Computed values

[r2SCAN meta-GGA] Sc3Ir2 in P-3m1, trigonal: formation energy = -0.9 eV/atom